r²SCAN with semicore states gives a Zn atom (bonded to 4 O at 1.88 to 2.02 Å) in low-density a-InGaZnO₄ (ρ = 5.53 g/cm³) (defect-free, quenched sample 6) (remark: such values missed their lab check; a learned potential made the glass) a nuclear quadrupole coupling constant C_Q of ⁶⁷Zn of 25.7 MHz.